{"formula": "reaction SiH₃(OAc)(g) → SiH₃(g) + OAc(g)", "xc": "CCSD(T)//ωB97X-D3(BJ)", "remark": "not checked against measurements", "BDE at 0 K [eV]": 4.91}
{"formula": "the gas-phase dissociation Mg(OH) → Mg + OH", "xc": "r2SCAN-D4//ωB97X-D3(BJ)", "remark": "not checked against measurements", "BDE at 0 K [eV]": 3.24}
{"formula": "the gas-phase dissociation Ir(CO) → Ir + CO", "xc": "ωB97M-V//ωB97X-D3(BJ)", "remark": "not checked against measurements", "BDE at 0 K [eV]": 2.48}
{"formula": "gas-phase dissociation Et2S2 → CH3CH2SSCH2 + CH3", "case": "parent molecule: diethyl disulfide", "xc": "B2GP-PLYP-D3(BJ)//ωB97X-D3(BJ)", "remark": "not checked against measurements", "BDE at 0 K [eV]": 3.48}
{"formula": "the gas-phase dissociation HfClBr3 → HfClBr2 + Br", "xc": "B2GP-PLYP-D3(BJ)//ωB97X-D3(BJ)", "remark": "not checked against measurements", "BDE at 0 K [eV]": 4.62}
{"formula": "removal of one iodine atom from an isolated SnBr₂I molecule to leave SnBr₂", "xc": "ωB97M-V//ωB97X-D3(BJ)", "remark": "not checked against measurements", "BDE at 0 K [eV]": 0.79}
{"formula": "gas-phase dissociation TiEtCl2 → TiEtCl + Cl", "xc": "CCSD(T)//ωB97X-D3(BJ)", "remark": "not checked against measurements", "BDE at 0 K [eV]": 4.96}
{"formula": "the gas-phase dissociation AsFCl2 → AsCl2 + F", "xc": "B2GP-PLYP-D3(BJ)//ωB97X-D3(BJ)", "remark": "not checked against measurements", "BDE at 0 K [eV]": 4.48}